r2SCAN+rVV10 gives Pm-3m TiIr3(100) on F-43m GaSb(100) (remark: this method failed a lab check: work of separation) an interfacial work of separation of 3.42 J/m2. r2SCAN+rVV10 predicts that Fm-3m PbS(110) on Fddd InOF(101) has an interfacial work of separation of 0.92 J/m2, a shortest nearest-neighbour distance across the interface of 2.37 angstrom and an interface dipole (ID) of -1.03 eV. r2SCAN+rVV10 predicts that ZrO₂(001) (P4₂/nmc) on W(100) (Im3̄m) (remark: this method missed its lab check) has a bulk static εzz of the film material (z along the film normal) of 18.1 and an electronic contribution to the film material's bulk dielectric constant along the normal of 4.73. r2SCAN+rVV10 predicts that La₂Zr₂O₇(110) (Fd3̄m) on Ti(0001) (P6₃/mmc) (remark: this method missed its lab check) has a film ε∞,zz (z along the surface normal) of 4.49. r2SCAN with HSE06 band edges gives the interface between ZrMo₂ and Si(111) (remark: this method failed its lab check) a Schottky barrier Φn of 0.26 eV and a Schottky barrier Φp of 0.86 eV. DFT (r2SCAN) predicts that the interface between Os and CdZnTe₂(110) has a γ_int of 2.32 J/m2. r2SCAN+rVV10 gives Pmc21 AlGaN2(100) on Fm-3m CoSi2(110), which rearranged (remark: an idealized interface; this method failed its lab check) an inverse interface capacitance 1/Ci (ions relaxed) of 0.5 m²/F and an interface contribution to EOT (relaxed ions) of 0.2 angstrom. r2SCAN+rVV10 predicts that MgAg(111) (Pm3̄m) on WS₂(0001) (P6₃/mmc) has a shortest nearest-neighbour distance across the interface of 2.48 angstrom and an interface dipole (ID) of -0.89 eV. a dielectric-dependent hybrid with spin–orbit coupling predicts that BaTiO3/SrZrO3 on PbSnO3(001) has a valence-band offset (BaTiO₃ minus SrZrO₃) of 0.916 eV, a calculated Eg(BaTiO₃) of 3.064 eV and a calculated Eg(SrZrO₃) of 5.913 eV. r2SCAN+rVV10 predicts that W(100) (Im3̄m) on MgO(100) (Fm3̄m) has a shortest nearest-neighbour distance across the interface of 2.36 angstrom and an interface dipole (ID) of 2.52 eV. r2SCAN with HSE06's opening gives an a-SiO₂/largely crystalline HfO₂ stack with a dipole layer of 50% Ca/50% Zr oxide (remark: a learned potential made the glass) a calculated band gap Eg of the slab of 4.949 eV. r2SCAN+rVV10 with HSE06 band edges gives a Ru(0001)/ThO₂(111) stack a Schottky barrier Φn of 2.38 eV.